Calculated properties

- monoclinic SrNi₇Al₁₆O₃₂ (space group C2, monoclinic): r2SCAN+U maximum on-site magnetic moment 1.68 Bohr magnetons, μ_0M 0.04 T, min(E_non-FM) − E_FM -6 meV per magnetic atom
- Sr2Mg(BO3)2 (space group C2/m): an estimate of Ce³⁺'s light (r2SCAN+U ΔSCF and a learned potential's force constants) Ce(III) luminescence Stokes shift (est.) 0.70 eV, est. emission FWHM per band (Ce³⁺ doublet, 300 K) 335 meV
- orthorhombic KLaSi(CN₂)₄ (space group P2₁2₁2, orthorhombic): DFT-r2SCAN E_f -0.61 eV per atom
- Be8HgCd7Si16As32 (space group I-4), (100) surface: DFT-r2SCAN surface energy 0.72 J/m^2